HSE06 gives Cr on B's site in BN (F-43m) (charge -1, spin 2, about Cs symmetry, nucleus: B with 4 N at 1.50 to 1.59 Å, 2.59 Å from the atom with the most spin) (remark: the sign means little, as η is near 1) a nuclear quadrupole coupling constant of ¹¹B of -0.56 MHz and a nuclear quadrupole coupling asymmetry η of 0.91.